bromine-terminated Ge(001)-2×1 surface, reaction H(g) + Br* → HBr(g) (abstraction by a radical) at a surface Ge atom, 2.56 nm² surface cell / r²SCAN+rVV10 (remark: this method missed its lab check on barriers; no saddle was found) / energy barrier measured from the start of the path 0.00 eV / overall kinetic barrier for reaction and desorption (largest cumulative climb between any state and a later one) 0.32 eV